[PBE0-D3(BJ)/SMD//B3LYP-D4] aqueous cleavage of the Si-N bond of Si(NHSiH3)3-NH2 (a cluster model of silicon nitride) by HO2⁻ (keeping its O-O bond), associative pathway, 3 additional explicit waters, etchant concentration 1 mol/L (remark: this method missed its lab check): ΔG of the reactant complex vs. separated reactants (25 °C) = 5.5 kJ/mol, ΔG‡(TS1) vs. separated reactants (Si–O formation, 25 °C) = 50.7 kJ/mol, ΔG of the first intermediate (adduct) vs. separated reactants at 25 °C = 32.0 kJ/mol, relative free energy of the second transition structure (H transfer) at 25 °C, with the sum of the isolated reactants set to zero = 44.3 kJ/mol, relative free energy at 25 °C of the adduct formed as the second intermediate, with the sum of the isolated reactants set to zero = 13.3 kJ/mol, ΔG‡ for Si-O bond formation via TS3 measured from the separated reactants at 25 °C = 55.8 kJ/mol